## TiSe2/monolayer GeSe junction
r²SCAN+rVV10 results
unrelaxed work of adhesion: 0.334 J m-2
height of the monolayer above the substrate surface: 3.28 angstrom
work function Φ of the contact: 5.51 eV
vacuum level (VL) shift due to the added sheet: -0.431 eV

## Au (110)/YScO3 (001) stack
r²SCAN+rVV10 results
closest atomic contact across the interface: 2.17 angstrom
interface dipole barrier: 0.381 eV

## ZrO2 covered by HfSi3
DFT-r2SCAN results
remark: a learned potential made the glass
work function of the metal surface exposed by separating the interface: 4.31 eV
unrelaxed W_sep: 1.76 J m-2

## ZrO2 covered by Pt3Rh
DFT-r2SCAN results
remark: a learned potential made the glass
work function of the metal surface exposed by separating the interface: 5.20 eV
unrelaxed W_sep: 1.61 J m-2

## Fm-3m SrS(100) on Fm-3m MgO(100)
r²SCAN+rVV10 results
W_sep: 0.404 J m-2
closest atomic contact across the interface: 2.92 angstrom
interface dipole barrier: -0.385 eV

## I41/amd YSi2(001) on P212121 BaGeO3(001), fit 2
r²SCAN+rVV10 results
remark: this method failed a lab check: work of separation
W_sep: 0.611 J m-2

## ScSb (100)/IrGe (001) stack
r²SCAN+rVV10 results
W_sep: 1.53 J m-2
closest atomic contact across the interface: 2.63 angstrom
contact potential difference: -0.419 eV

## tetragonal Y4HfN5 (I4)
DFT-r2SCAN results
crystallographic density D_x: 7.22 g/cm³
formation energy ΔE_cp relative to the most competing phases: 12 meV atom⁻¹
cohesive energy E_c: 6.65 eV/atom
total DOS at the Fermi energy: 0.14 per eV per atom

## Si (111)/BaF2 (111) stack
r²SCAN+rVV10 results
W_sep: 1.06 J m-2
closest atomic contact across the interface: 1.74 angstrom
interface dipole barrier: 2.55 eV

## YSF (0001)/K2PtS2 (011) interface
r²SCAN+rVV10 with HSE06 band edges results
VBM of YSF relative to K2PtS2: -2.17 eV
CBM of YSF relative to K2PtS2: -1.04 eV

## FeAl6 (100)/CdCN2 (01-12) stack
r²SCAN+rVV10 results
closest atomic contact across the interface: 1.88 angstrom
interface dipole barrier: 0.0611 eV

## ScNi2 (100)/ZrGeO4 (001) stack
r²SCAN+rVV10 results
remark: this method failed a lab check: work of separation
W_sep: 3.06 J m-2

## ReTa on amorphous HfO2
DFT-r2SCAN results
remark: a learned potential made the glass; this method failed a lab check: effective work function on HfO₂
gate electrode EWF: 3.83 eV

## orthorhombic TiTe5 (Cmcm)
r²SCAN+rVV10 results
magnetic moment: 0.00 μB/atom

## P63/mmc Dy(10-10) on P63/mmc MnAs(10-10)
r²SCAN+rVV10 results
W_sep: 3.61 J m-2
closest atomic contact across the interface: 2.86 angstrom
contact potential difference: -1.48 eV

## Fd-3m ZrMo2(111) on Fd-3m LaNi2(111)
r²SCAN+rVV10 results
W_sep: 4.11 J m-2
closest atomic contact across the interface: 2.70 angstrom
contact potential difference: -0.582 eV